Computed values

Crystal	Space group	System	Functional	Remark	Formation energy [eV]
Zr2TiMoC4	R3m	neutral Mo-on-Ti antisite, 32-atom cell, from the pure elements	HSE	doubtful: it includes the strain energy of another functional's geometry	1.8